formula  space group  case  functional  remark  result
hydroxylated bixbyite In2O3(111), with 3.4 bridging OH per nm²  -  O atom (in C2H3O2; bonded to C, and to In of the surface; one of 2 alike) of the adsorbed product of the step OH* + AcOH → OAc* + H2O, coverage 0.56 per nm²  r2SCAN ΔSCF on r2SCAN+rVV10 geometries  not checked against measurements; the product may have lower forms  core-level O 1s binding-energy shift (relative to O bonded to C in gaseous AcOH) -2.04 eV; initial-state part of the O 1s shift (relative to O bonded to C in gaseous AcOH) -0.19 eV; final-state (screening) part of the O 1s shift (relative to O bonded to C in gaseous AcOH) -1.85 eV
Mo(110) (clean surface)  -  N atom (bonded to 2 C and Hf, and to Mo of the surface) of intact adsorbed HfCp(NMe2)3, 0.89 nm⁻² coverage  r2SCAN ΔSCF on r2SCAN+rVV10 geometries  not checked against measurements; partly dissociated, with a bond stretched by over 18%  core-level N 1s binding-energy shift (relative to N bonded to 2 C and Hf in gaseous HfCp(NMe2)3, a mean over 3 such atoms, after adding the adsorbate-free surface's work function) 0.25 eV; initial-state part of the N 1s shift (relative to N bonded to 2 C and Hf in gaseous HfCp(NMe2)3, a mean over 3 such atoms, after adding the adsorbate-free surface's work function) 2.35 eV; final-state (screening) part of the N 1s shift (relative to N bonded to 2 C and Hf in gaseous HfCp(NMe2)3, a mean over 3 such atoms, after adding the adsorbate-free surface's work function) -2.10 eV
rutile GeO2  P42/mnm  Fe on Ge's site, in its lowest form at each charge  DFT (r2SCAN)  not checked against measurements  relaxation volume (charge -1, Fermi level at the valence band top) 4.9 Å³; relaxation volume (charge -1, Fermi level at the conduction band bottom) -3.3 Å³
c-Si  -  Pt–S complex (Pt_Si–S_Si), charge -1, spin 1/2, about Cs symmetry, nucleus: S with 2 Si at 2.20 Å and 1 Pt at 2.40 Å, part of the defect, 2.4 Å from the atom with the most spin  PBEsol on HSE06 geometries  this charge is never the stable one; the isotropic part lacks core polarization  isotropic ³³S hyperfine coupling a -3.62 MHz; axial ³³S hyperfine coupling b (A∥ = a + 2b) -0.53 MHz
the aqueous cleavage of the Si-O bond of SiF3-OSiH3 (a cluster model of SiO2) by water  -  1 further explicit water, in pure water, associative path  r2SCAN-D4/SMD//B3LYP-D4  this method missed its lab check; the change with temperature is unreliable  log10 of the Eyring rate per bond in s⁻¹ (80 °C, in pure water) 5.1; log10 of the Eyring rate per bond in s⁻¹ (160 °C, in pure water) 5.0
reaction Ir(CH2CHCHCH2)(Cp)* → Ir(Cp)* + CH2CHCHCH2* on Ir(111) precovered with 7.4 O per nm²  -  cell cross-section 1.61 nm^2  harmonic transition-state theory on RPBE//rev-vdW-DF2  DFT didn't follow the whole path; may be too fast, as any rise to the separated fragments isn't counted  log10 of the reaction probability per collision from the gas (300 °C, if the layer doesn't block it) -17.6
the product complex of the gas-phase ligand exchange SnCl2 + Al(N(CH3)2)3 → Sn(N(CH3)2)Cl + Al(N(CH3)2)2Cl  -  singlet  PBE0-D3(BJ)//ωB97X-D3(BJ)  not checked against measurements  enthalpy at 298 K relative to the separated reactants -219.8 kJ/mol
MoSi₂(101̄1) surface reaction SiBr₃Cl* → SiBr₃* + Cl* (hexagonal crystal structure, Si-terminated slab)  -  -  r2SCAN+rVV10//rev-vdW-DF2  the same calculation in rev-vdW-DF2 missed its lab check; the surface itself rearranges  activation barrier from the adsorbed reactant 1.00 eV; energy of the transition state relative to the gas-phase reactant 0.46 eV
4H-SiC(0001̄) surface with every top C atom bearing one H, once 12.2 H/nm² have been adsorbed  -  0.98 nm^2 surface supercell  r2SCAN+rVV10  a rebuilt layer, which a real surface needn't reach; on the hexagonally stacked one of this polytype's two terraces; this method missed its lab check on level shifts  shift of the vacuum level from the unmodified surface (against the potential deep in the slab) 0.71 eV
amorphous indium gallium zinc oxide with an atomic ratio of In:Ga:Zn = 10:1:1  -  O atom (bonded to 2 In and 1 Ga; 2.51 Å from the defect) at interstitial H (charge -1; as H on metal; nearest metals In at 1.8 Å, In at 2.6 Å, In at 2.9 Å, In at 3.0 Å and In at 3.1 Å)  LAK on r2SCAN geometries  such values missed their lab check; a learned potential made the glass; the structure isn't a minimum in HSE06; usually not the lowest form at this charge  quadrupole coupling C_Q of ¹⁷O 5.16 MHz
alpha-quartz SiO₂  -  S–O complex (S_O–Oᵢ), minimum-energy configuration at every charge state  DFT (r2SCAN)  not checked against measurements  relaxation volume (charge 0) 38.5 Å³; slope of the formation energy with tensile biaxial strain in the (001) plane (charge 0) -137 meV/%; slope of the formation energy with tensile strain under uniaxial stress along [100] (charge 0, minimum over orientations) -64 meV/%; slope of the formation energy with tensile strain under uniaxial stress along [100] (charge 0, maximum over orientations) -53 meV/%
GaN, layered hexagonal, buckling suppressed by constraint, cation-site dopants Ca (16.7%) and Nb (8.33%)  -  fully relaxed, single Ga₃₆Ca₈Nb₄N₄₈ SQS  r2SCAN+rVV10  -  volume per cation site 24.04 Å³; c/a ratio 1.341
amorphous In-Ga oxide (In:Ga = 1:5)  -  Ga atom (bonded to 4 O at 1.84 to 1.91 Å) (the lower in coupling of 2 such), defect-free, quenched sample 8  DFT (r2SCAN)  such values missed their lab check; a learned potential made the glass  quadrupole coupling C_Q of ⁷¹Ga -17.7 MHz; field-gradient asymmetry η 0.70
Ge-I  -  substitutional Mn atom (Mn_Ge), at the measured lattice, charge -1, spin 2, about Cs symmetry, nucleus: Ge with 3 Ge at 2.43 to 2.45 Å and 1 Mn at 2.50 Å, 2.5 Å from the atom with the most spin  hybrid DFT (HSE06)  the isotropic part lacks core polarization  principal ⁷³Ge hyperfine value (smallest in size) 10.0 MHz; principal ⁷³Ge hyperfine value (middle in size) 10.1 MHz; principal ⁷³Ge hyperfine value (largest in size) 19.0 MHz
glassy Ga₂O₃  -  Ga atom (bonded to 4 O; 3.85 Å from the defect) at interstitial H (charge -1; as a hydroxyl; nearest metals Ga at 2.4 Å, Ga at 2.5 Å, Ga at 2.7 Å, Ga at 3.3 Å and Ga at 3.3 Å)  DFT (r2SCAN)  such values missed their lab check; a learned potential made the glass; metals trap two of the electrons; includes a lasting rearrangement of the glass  quadrupole coupling C_Q of ⁷¹Ga 13.2 MHz; field-gradient asymmetry η 0.66
AlN(101̄0) with all Al on-top sites singly occupied by NH₂ and all N on-top sites by H  -  band of the less bonded N-H stretch of hydrogen-bonded NH2 bonded to Al (one mode per cell) at the reacting site after the step N-H* + HfCl4 → N-HfCl3* + HCl, supercell cross-section 0.9 nm²  HSE06-D3(BJ)  the product may have lower forms  mean length of the stretching bonds 1.008 Å
(Mg, W) co-doped SrZrO₃ perovskite (1 Mg and 1 W on Zr sites per 8 f.u.)  -  most stable configuration found, cell and ions fully relaxed, P1̄ symmetry  HSE06 on r2SCAN+rVV10 geometries  not checked against measurements  theoretical band gap 3.59 eV
HfF₃-NHHf(OH)₃ + OH⁻ reaction in water (Hf–N cleavage, cluster model of an oxidized Hf nitride surface)  -  hydrolytic pathway, 1 M etchant, 3 added explicit waters  PBE0-D3(BJ)/SMD//B3LYP-D4  this method missed its lab check; the change with temperature is unreliable; the metal has fewer neighbors than in many solids, so may react far more easily than its film; the metal may hold too few waters; ωB97M-V's barriers on metals are below measured ones; forms with a further bridge, which can be much lower, were left out  log10 of the Eyring rate per bond in s⁻¹ (80 °C, 1 mol/L of etchant) 0.9
reaction Rh(C2H4)2(acac)* → Rh(C2H4)2* + acac* on Rh(111) precovered with 1.3 acac per nm²  -  1.57 nm² cell, acac: acetylacetonate  harmonic transition-state theory on rev-vdW-DF2  this method missed its lab check on clean surfaces' barriers; may be too fast, as any rise to the separated fragments isn't counted  log10 of the forward rate constant in s⁻¹ (200 °C) 7.4; log10 of the forward rate constant in s⁻¹ (300 °C) 8.4; log10 of the forward rate constant in s⁻¹ (400 °C) 9.2
rhombohedral BaTiO3  R3m  Sc on Ti's site  r2SCAN with HSE06 band edges + a polaron self-interaction correction  a charge may not be stable; this method missed its lab check on levels  zero phonon line (electron capture at charge 0) 3.50 eV; relaxation energy (electron capture at charge 0) 0.89 eV; mean phonon energy (electron capture at charge 0) 56 meV; lower bound on the Huang Rhys factor (electron capture at charge 0) 15.9; classical barrier to nonradiative capture (electron capture at charge 0) 1.93 eV; emission width at 300 K (electron capture at charge 0) 0.59 eV
V_O near the HfSiO₄/Si(001) interface  -  5.6 Å inside amorphous HfSiO₄ from interface 1 between HfSiO₄ and the upper (001) surface of Si, site with 1 Hf + 1 Si coordination  hybrid DFT (HSE06)  one site in one model; a metastable level; not converged with the cell's size; a lower structure may be missing; this method missed its lab check; includes rebonding  mass-weighted displacement ΔQ between the charge states (+2/+1) 19.7 amu^½ Å
amorphous ternary oxide containing indium and gallium in a mole ratio of 1 to 1  -  Ga atom (neighbours O at 1.92, 1.94 and 2.05 Å; H at 1.70 Å; nearest metal Ga at 2.54 Å; 1.7 Å from the defect) at an O vacancy holding one H (charge -1; as H on metal; the missing O was bonded to 2 In and 2 Ga; nearest metals Ga at 1.9 Å, In at 2.1 Å, In at 2.2 Å, Ga at 2.3 Å and Ga at 3.6 Å)  r2SCAN ΔSCF  not checked against measurements; a learned potential made the glass; metals trap two of the electrons, and in HSE06 such forms are almost never as stable as charge +1; without the cell's charged background, about 0.2 eV higher per unit of positive charge  core-level Ga 2p binding-energy shift (relative to its element's mean in the defect-free film) -0.74 eV
α-Al2O3  R-3c  Hf on Al's site next to a vacancy of O, charge -2, spin 1/2, about C1 symmetry, nucleus: Hf with 5 O at 2.10 to 2.33 Å, part of the defect and with the most spin  PBEsol on HSE06 geometries  -  net spin on the atom (in its Voronoi cell) 0.404 electrons
low-density amorphous structure of InGaZnO₄ at 5.53 grams per cubic centimetre  -  O atom (of those within 4 Å) whose 1s level changes most at an O vacancy (charge +2)  r2SCAN with a full core hole  such values missed their lab check; a learned potential made the glass; some sites include a lasting rearrangement of the glass  onset of the O K-edge absorption (where the cross-section reaches 0.25 Mb, with 1 eV broadening, calibrated to ZnO's measured peak, mean over the 3 sites where it's bonded to 2 In, 1 Ga and 1 Zn) 531.49 eV; onset of the O K-edge absorption (where the cross-section reaches 0.25 Mb, with 1 eV broadening, calibrated to ZnO's measured peak, mean over the 4 sites where it's bonded to 1 In, 1 Ga and 1 Zn) 531.72 eV; onset of the O K-edge absorption (where the cross-section reaches 0.25 Mb, with 1 eV broadening, calibrated to ZnO's measured peak, mean over the 4 sites where it's bonded to 1 In, 1 Ga and 2 Zn) 532.00 eV; centroid of the O K-edge absorption (over 528 to 548 eV, with 1 eV broadening, calibrated to ZnO's measured peak, mean over 33 sites) 538.38 eV; centroid of the O K-edge absorption (over 528 to 548 eV, with 1 eV broadening, calibrated to ZnO's measured peak, lowest of 33 sites) 537.81 eV; centroid of the O K-edge absorption (over 528 to 548 eV, with 1 eV broadening, calibrated to ZnO's measured peak, highest of 33 sites) 539.15 eV
Al(111) (clean surface)  -  C atom (bonded to H and 2 C; one of 2 alike) of intact adsorbed CoCp(CO)2, 0.91 nm⁻² coverage  RPBE ΔSCF on r2SCAN+rVV10 geometries  not checked against measurements; partly dissociated, with a bond stretched by over 18%  core-level C 1s binding-energy shift (relative to C bonded to H, 2 C and Co in gaseous CoCp(CO)2, after adding the adsorbate-free surface's work function) -3.04 eV
cubic Y₂O₃  -  Ge–vacancy complex (Ge_Y–V_Y), charge -1, spin 1/2, on the Y site with 6 O at a mean 2.28 Å and the Y site with 6 O at a mean 2.28 Å, about C1 symmetry, nucleus: Ge with 4 O at 1.76 to 1.81 Å, part of the defect, 2.85 Å from the atom with the most spin  hybrid DFT (HSE06)  this charge is never the stable one; the isotropic part lacks core polarization  isotropic ⁷³Ge hyperfine coupling a 1.74 MHz; axial ⁷³Ge hyperfine coupling b (A∥ = a + 2b) 0.07 MHz
m-HfO₂  -  N–Nb complex (N_O–Nb_Hf), charge -1, spin 1/2, on the O site with 4 Hf at a mean 2.20 Å, about C1 symmetry, nucleus: Hf with 6 O at 2.06 to 2.25 Å and 1 N at 2.12 Å, 3.34 Å from the atom with the most spin, mean of 2 alike  DD-PBE0 on HSE06 geometries  -  net spin on the atom (in its Voronoi cell) 0.008 electrons
ordered Hf₀.₅Zr₀.₅O₂  Pc  La–Y complex (La_Zr–Y_Hf), polar orthorhombic phase, Hf and Zr in alternate (001) planes, charge -1, spin 1/2, about C1 symmetry, nucleus: O with 1 Hf at 2.06 Å, 1 O at 2.08 Å, 1 Zr at 2.13 Å and 1 La at 2.33 Å, with the most spin  r2SCAN on HSE06 geometries  this charge is never the stable one; in a test radical the isotropic part was over 25% off the all-electron value  isotropic ¹⁷O hyperfine coupling a -79.7 MHz; axial ¹⁷O hyperfine coupling b (A∥ = a + 2b) -81.1 MHz
AlTi  P4/mmm  free-standing wire, 1.27 nm across and running along [001],, indices of the four-atom cell, 32 atoms per repeat, Al₁₆Ti₁₆  DFT (r2SCAN)  -  share of the bulk's bonds lost in the ideal cut (bonds of up to 3.37 Å) 22 %; share of undercoordinated atoms in the ideal cut 62 %
amorphous Ga-Zn oxide (Ga:Zn = 1:1)  -  O atom (bonded to 2 Ga and 1 Zn; 3.24 Å from the defect) at interstitial H (charge +1; as a hydroxyl; nearest metals Ga at 2.4 Å, Zn at 2.6 Å, Zn at 2.6 Å, Ga at 2.6 Å and Zn at 2.7 Å)  DFT (r2SCAN)  not checked against measurements; a learned potential made the glass; without the cell's charged background, about 0.2 eV higher per unit of positive charge; with the core hole its sign may differ  initial-state O 1s binding-energy shift (relative to its element's mean in the defect-free film) 0.47 eV; initial-state O 1s binding-energy shift (relative to the same atom without the defect) 0.03 eV
Ti2AlC  P63/mmc  Sn on C's site  PBEsol on r2SCAN geometries  not checked against measurements  solution energy (against bulk Sn and diamond) 7.09 eV
Ta₂N  P3̄1m  V impurity, Δμ_i ≤ 0 and vacancy E_f ≥ 0 as the only bounds on the rich limits, no limits from other compounds  PBEsol on r2SCAN geometries  not checked against measurements  equilibrium activation energy of diffusion as an interstitial, from its most stable site (Ta-rich) 6.99 eV; equilibrium activation energy of diffusion as an interstitial, from its most stable site (N-rich) 8.57 eV